DFT results

(11-20) CsPtF6 surface (R-3m), thickness t = 12.0 Å / r2SCAN meta-GGA / density of states within about 0.2 eV of the Fermi level 1.757 states/eV per atom
Hf4GaSnN2 (P-6m2), (11-20) surface, 8.0 Å film / WC / density of states within about 0.2 eV of the Fermi level 0.438 states/eV per atom
FeCoNi3 (Cmcm) / BEEF-vdW / density of states within about 0.2 eV of the Fermi level 0.909 states/eV per atom / spin polarisation near the Fermi level -68.14 % / largest spin moment on one atom 2.713 μB
Ru2IrCo (P-6m2), (11-20) surface, 5.3 Å film / DFT (PBEsol) / density of states within about 0.2 eV of the Fermi level 1.577 states/eV per atom / spin polarisation near the Fermi level -4.34 % / largest spin moment on one atom 1.617 μB
(1 0 0) CaCu4Zn4 surface (I4/m), thickness t = 8.2 Å / HSE03 / density of states within about 0.2 eV of the Fermi level 0.307 states/eV per atom
FePd3Cu (Cmcm) / DFT-LDA / density of states within about 0.2 eV of the Fermi level 0.577 states/eV per atom / spin polarisation near the Fermi level -50.32 % / largest spin moment on one atom 3.254 μB
D03 Ta3W / optB88-vdW / density of states within about 0.2 eV of the Fermi level 1.054 states/eV per atom / mean Fermi velocity 6.165 10⁵ m/s
Y2CoZn (Fm-3m), (110) surface, 12.0 Å film / SCAN+rVV10 / density of states within about 0.2 eV of the Fermi level 0.836 states/eV per atom
(1 0 0) HfCu2Si2 surface (I4/mmm), thickness t = 7.4 Å / r2SCAN meta-GGA / density of states within about 0.2 eV of the Fermi level 0.481 states/eV per atom
RuCo2Cu (I-4m2), (100) surface, 3.5 Å film / r2SCAN meta-GGA / density of states within about 0.2 eV of the Fermi level 0.748 states/eV per atom / spin polarisation near the Fermi level -43.22 % / largest spin moment on one atom 2.155 μB
Sc3Zr, (0001) film, about 8 Å thick, with Y for the outermost Sc / r2SCAN meta-GGA / density of states within about 0.2 eV of the Fermi level 1.436 states/eV per atom
(1 1 0) BaYIn2 surface (P4/mmm), thickness t = 5.5 Å / DFT (PBEsol) / density of states within about 0.2 eV of the Fermi level 0.897 states/eV per atom
(1 1 0) BaPdCuGa2 surface (P4/nmm), thickness t = 4.4 Å / DFT (PBEsol) / density of states within about 0.2 eV of the Fermi level 0.425 states/eV per atom
V3Ga2, (100) film, approximately 10 Å thick, with In on the outermost Ga sites / DFT-LDA / density of states within about 0.2 eV of the Fermi level 0.842 states/eV per atom
RhMnSe4 (P2/m) / rev-vdW-DF2 / density of states within about 0.2 eV of the Fermi level 0.475 states/eV per atom / spin polarisation near the Fermi level 1.13 % / largest spin moment on one atom 2.892 μB
(1 0 0) LaPtGe3 surface (P2/m), thickness t = 12.7 Å / HISS / density of states within about 0.2 eV of the Fermi level 0.302 states/eV per atom
(1 0 0) LaGa3Al surface (I4mm), thickness t = 9.0 Å / r²SCAN+SOC / density of states within about 0.2 eV of the Fermi level 0.314 states/eV per atom
(1 1 0) Hf5Zn3 surface (P4/mmm), thickness t = 11.3 Å / DFT (PBEsol) / density of states within about 0.2 eV of the Fermi level 0.934 states/eV per atom
(0 0 1) MnGaSn surface (I4/mmm), thickness t = 18.3 Å / HSE06 hybrid DFT / density of states within about 0.2 eV of the Fermi level 0.322 states/eV per atom / spin polarisation near the Fermi level -7.95 % / largest spin moment on one atom 3.788 μB
GdCu2In, (110) film, approximately 9 Å thick, with Ti on the outermost Gd sites / r2SCAN meta-GGA / density of states within about 0.2 eV of the Fermi level 0.414 states/eV per atom / spin polarisation near the Fermi level -24.94 % / largest spin moment on one atom 7.103 μB
(1 1 0) ordered MgIn0.8Al0.2 surface (P4/mmm), thickness t = 8.9 Å / optB88-vdW / density of states within about 0.2 eV of the Fermi level 0.435 states/eV per atom
CaIrInGa2Al (Pmma), (001) surface, 7.1 Å film / HSE06 hybrid DFT / density of states within about 0.2 eV of the Fermi level 0.709 states/eV per atom
NiCu2Al2, (0001) film, ca. 10 Å thick, in the ordered crystal's own setting, outermost Al sites occupied by In / DFT-LDA / density of states within about 0.2 eV of the Fermi level 0.594 states/eV per atom
V5Se4 (I4/m) / DFT (PBEsol) / density of states within about 0.2 eV of the Fermi level 0.699 states/eV per atom